{"formula": "an O vacancy near the interface of monoclinic ZrO2(001) on amorphous SiO2", "case": "0.6 Å into the amorphous SiO2 from interface 2, at a site bonded to 1 Si + 1 Zr", "xc": "hybrid DFT (HSE06)", "remark": "one site in one model; one charge is only metastable; this method missed its lab check", "(-1/-2) charge transition level above the VBM of monoclinic ZrO2 [eV]": 5.54, "E_C(m-ZrO2) − E(-1/-2) [eV]": -0.34, "thermodynamic transition level ε(-1/-2) relative to the valence band maximum of amorphous SiO2 [eV]": 6.17, "(-1/-2) charge transition level below the CBM of amorphous SiO2 [eV]": 1.30}